First-principles data

Within PBEsol on r2SCAN geometries, [001](100) slip in niobium (No. 229) (remark: not checked against measurements) is found to have a unstable stacking fault energy (relaxed only along the normal) of 2106 mJ/m². Vanadium on the tungsten sublattice at the γ_us configuration for (110) slip by 1/2[11̄1] in tungsten (No. 229) was studied in DFT-r2SCAN (remark: not checked against measurements), where its segregation energy (on the site nearest the fault plane, negative if bound) equals 0.030 eV, its segregation energy (on the lowest site near the fault, negative if bound) equals 0.022 eV and its change in the fault energy per 1% of sites (estimated for a dilute random solution) equals 4.1 mJ/m². single Rh atom on suspended single-layer 1H-MoSe₂ with one V_Se in the top face was studied in r2SCAN+rVV10 (remark: not checked against measurements), where its barrier to pass through the sheet from where it lands (from above) equals 3.29 eV and its barrier to pass through the sheet from where it lands (from below) equals 1.21 eV. Sn-doped polar orthorhombic (Pca2_1) ZrO₂ with Sn on 3.12% of the cation sites and uncompensated vacancies on 1.56% of the O sites (zero external stress, one special quasi-random Zr₃₁SnO₆₃ cell, domain-wall-free switching with interchange of the spacer and polar layers) was studied in DFT-PBEsol (remark: not checked against measurements), where its switching barrier equals 46.6 meV per formula unit, its energy of the reversed state relative to the start, with the dopants left in place equals 20.5 meV per formula unit and its spontaneous polarization (half the charge switched along c) equals 51.7 μC/cm². Pt at the Ga position in zincblende gallium arsenide (spin magnetic moments of 0 and 1 μB in charge states -1 and -2, respectively) was studied in DD-r2SCAN (remark: the spin is unsure; a lower electronic state was found; the carrier changes its orbital on the way; such barriers missed their lab check, and real ones can be far lower), where its classical capture barrier from the configuration-coordinate curves (electron capture at charge -1) equals 0.00 eV and its Marcus capture barrier (electron capture at charge -1) equals 0.00 eV. The band of the Si-H stretch of SiH bonded to B and two Si (one mode per cell) at the reacting site after the step BH3(g) + H* → BH2* + H2(g) (at a surface Si atom) on H-covered Si(001)-2×1 (2.4 nm² cell) was studied in rev-vdW-DF2 (remark: the product may have lower forms), where its mean length of the stretching bonds equals 1.513 Å. Within RPBE//rev-vdW-DF2, the reaction Mo(PhEt)2(g) + 2 chd(g) → Mo(s) + 2 cyclo[C(CHCH2)CHCHCHCHCH](g) + 2 cyclo[CH2CH2CH2CH2CHCH](g) (PhEt: ethylbenzene, chd: 1,3-cyclohexadiene) (remark: this method missed its lab check, putting depositions too far uphill) is found to have an electronic reaction energy of -1.65 eV, a reaction free energy with each gas at 1 bar (200 °C) of -2.56 eV, a reaction free energy with each gas at 1 bar (300 °C) of -2.75 eV and a reaction free energy with each gas at 1 bar (400 °C) of -2.94 eV. Within transition-state theory on optB88-vdW//r2SCAN+rVV10, the reaction O-H* + MoCp2H2 → O-MoH2(C5H5)* + CpH (MoCp2H2 = bis(cyclopentadienyl)dihydridomolybdenum) at a full inhibitor layer of acetic acid (bound by AcOH + OH* → C2H3O2* + H2O; 5.4 per nm²) on amorphous Al2O3 with 7.2 OH per nm² (1.11 nm² cell, gas at 10 Pa) (remark: not checked against measurements; one patch of a glass that a learned potential made; the reference layer relaxed to a lower form; the slab has a lower form; with estimated vibrations) is found to have a log10 of the net rate per site in s⁻¹, ignoring competing reactions (150 °C) of -38.9, a log10 of the net rate per site in s⁻¹, ignoring competing reactions (250 °C) of -31.6 and a log10 of the net rate per site in s⁻¹, ignoring competing reactions (350 °C) of -26.7.